First-principles data

rVV10 gives an I atom occupying a S lattice site (site 4 of 10) in Hf2NbS10Zr2 (P3m1, trigonal) (1/30 substitution) a density of states within about 0.4 eV of the Fermi level of 0.313 states/eV per atom. vdW-DF-cx predicts that Nb8Pd (I4/mmm, tetragonal) has a density of states within about 0.4 eV of the Fermi level of 0.937 states/eV per atom. r²SCAN gives a neutral Al antisite on the Co site (site 1 of 3) in Al2Co5Ir (Amm2, orthorhombic) (simulation box of 32 atoms) a density of states within about 0.4 eV of the Fermi level of 0.637 states/eV per atom, a spin polarisation near the Fermi level of -50.73 %, a net spin moment of the cell of 31.77 μB and a largest spin moment on one atom of 2.141 μB. SG4 gives a B atom occupying a C lattice site (next to 2 Nb, 3 Ta and 1 Ti) in C6Nb2Ta3Ti (P-1, triclinic) (1/12 substitution) a density of states within about 0.4 eV of the Fermi level of 0.338 states/eV per atom. OFR2 gives CSiTa2 (P63/mmc, hexagonal) a density of states within about 0.4 eV of the Fermi level of 0.333 states/eV per atom. HISS gives an Au atom occupying a Pd lattice site (site 2 of 3) in As3Ba2Pd4Zn (P-4m2, tetragonal) (1/16 substitution) a density of states within about 0.4 eV of the Fermi level of 0.338 states/eV per atom. LDA gives eta-Cu3OTi3 (remark: doubtful: the average over energy may be far from the value at the Fermi level itself, and can even change the other way) a density of states within about 0.4 eV of the Fermi level of 0.915 states/eV per atom. r²SCAN predicts that the neutral Mg vacancy (next to 12 Mg) in InMg7 (Fm-3m, cubic) (simulation box of 64 atoms) has a density of states within about 0.4 eV of the Fermi level of 0.395 states/eV per atom. r²SCAN predicts that As4Co3La2Rh (P-4m2, tetragonal) has a density of states within about 0.4 eV of the Fermi level of 0.562 states/eV per atom, a spin polarisation near the Fermi level of -0.72 %, a shear modulus (Hill average) of 66.62 GPa, a Young's modulus (Hill average) of 170.9 GPa, an elastic constant C11 of 219.5 GPa and an elastic constant C12 of 69.47 GPa. r²SCAN gives Cd substituting for Al in ScAgCuAl (F-43m) (1 in 8) a density of states within about 0.4 eV of the Fermi level of 0.404 states/eV per atom. SG4 gives a Mg atom occupying a Li lattice site in CaLiSi2 (Pnma, orthorhombic) (12.5% Mg doping) a density of states within about 0.4 eV of the Fermi level of 0.272 states/eV per atom. r2SCAN+SOC gives neutral C in an interstitial position in Ga5PtRh4 (P4/mmm, tetragonal) (simulation box of 40 atoms) a density of states within about 0.4 eV of the Fermi level of 0.321 states/eV per atom. r2SCAN+D3(BJ) predicts that a Sn atom occupying a vanadium lattice site in AsNV2 (P63/mmc, hexagonal) (1/16 substitution) has a density of states within about 0.4 eV of the Fermi level of 0.752 states/eV per atom. LDA predicts that 6R-CaSi2 (R-3m) has a density of states within about 0.4 eV of the Fermi level of 0.200 states/eV per atom. HSE06 predicts that the neutral Nb vacancy in NbW (P4/nmm, tetragonal) (simulation box of 32 atoms) has a density of states within about 0.4 eV of the Fermi level of 0.611 states/eV per atom. r²SCAN gives a Sc atom occupying a Zr lattice site in Ir2PdZr (P4/mmm, tetragonal) (1/8 substitution) a density of states within about 0.4 eV of the Fermi level of 0.668 states/eV per atom. vdW-DF3-opt2 predicts that AlCTi2 MAX phase (P63/mmc, hexagonal) has a density of states within about 0.4 eV of the Fermi level of 0.399 states/eV per atom. r2SCAN+SOC gives La2AlSi (Amm2) a density of states within about 0.4 eV of the Fermi level of 0.797 states/eV per atom. r²SCAN gives Fe substituting for Rh in ScRhPtSn (I-4m2) (1 in 8) a density of states within about 0.4 eV of the Fermi level of 0.417 states/eV per atom. GGA-PBEsol gives Li substituting for Mg in Mg2Sc6O (Fm-3m) (1 in 8) a density of states within about 0.4 eV of the Fermi level of 1.175 states/eV per atom. GGA-PBEsol predicts that Hf8C2N3 (C2/m) has a density of states within about 0.4 eV of the Fermi level of 0.434 states/eV per atom, a shear modulus (Hill average) of 110.4 GPa, a Young's modulus (Hill average) of 280.4 GPa, a Poisson's ratio (Hill average) of 0.270, a longitudinal speed of sound in a polycrystal of 5.122 km/s and a transverse speed of sound in a polycrystal of 2.874 km/s. vdW-DF-cx gives Cr substituting for Mo (next to 6 Se) in NbMo3Se4Te4 (P3m1) (1 in 9) a density of states within about 0.4 eV of the Fermi level of 0.365 states/eV per atom and a largest spin moment on one atom of 1.153 μB. r²SCAN gives Ti2WTa2C5 (R-3m) a density of states within about 0.4 eV of the Fermi level of 0.310 states/eV per atom. EV93 gives Au substituting for Pd (next to 8 Fe and 4 Pd) in Mn3Fe2Pd2Ni3 (P4mm) (12.5% Au) a density of states within about 0.4 eV of the Fermi level of 0.674 states/eV per atom, a spin polarisation near the Fermi level of -52.33 %, a net spin moment of the cell of 78.5 μB and a largest spin moment on one atom of 3.660 μB. r2SCAN+rVV10 predicts that the neutral S vacancy (next to 3 Zr) in MoS2Te2Zr (P3m1, trigonal) (simulation box of 24 atoms) has a density of states within about 0.4 eV of the Fermi level of 0.345 states/eV per atom. GGA-PBEsol predicts that Ga2Ru2Sc (P4/mbm, tetragonal) has a density of states within about 0.4 eV of the Fermi level of 0.409 states/eV per atom. LDA predicts that a Sb atom occupying a Si lattice site in NSi3Zr5 (P63/mcm, hexagonal) (1/12 substitution) has a density of states within about 0.4 eV of the Fermi level of 0.438 states/eV per atom. OFR2 gives Cu substituting for Hf in Hf2Si (I4/mcm) (1 in 16) a density of states within about 0.4 eV of the Fermi level of 0.586 states/eV per atom. r²SCAN predicts that Ti substituting for Ta in ScTa2Al4 (I4/mmm) (1 in 8) has a density of states within about 0.4 eV of the Fermi level of 0.473 states/eV per atom. r²SCAN predicts that a neutral Ni-on-Pd antisite in VPdNi6 (P4/mmm) (32-atom cell) (remark: doubtful) has a density of states within about 0.4 eV of the Fermi level of 1.056 states/eV per atom, a spin polarisation near the Fermi level of -47.53 %, a net spin moment of the cell of 5.867 μB and a largest spin moment on one atom of 0.777 μB. HSE06 predicts that Au2Ca3Sr4 (C2/m, monoclinic) has a density of states within about 0.4 eV of the Fermi level of 0.752 states/eV per atom. BEEF-vdW predicts that S2Zr5 (C2/c, monoclinic) has a density of states within about 0.4 eV of the Fermi level of 0.728 states/eV per atom.